Calculated properties

Ge2O3Cl2 (space group R-3) / r2SCAN+D4 / ρ: 2.97 g/cc
B2AsP (space group Pna21) / hybrid DFT (HSE06) / calculated band-gap energy: 1.82 eV
TaMnNi2 (space group I4/mmm) / DFT (r2SCAN) / anisotropy field μ0H_a (r2SCAN): -53.7 T / dimensionless magnetic hardness from the r²SCAN meta-GGA: 0.00 / BH_max limit from the r2SCAN functional: 0 kJ/m³ / magnetization μ_0M (r2SCAN): 0.65 T
LiNO3 (space group R-3c) / DFT (r2SCAN) / shear modulus: 31.1 GPa / Young's modulus E: 76 GPa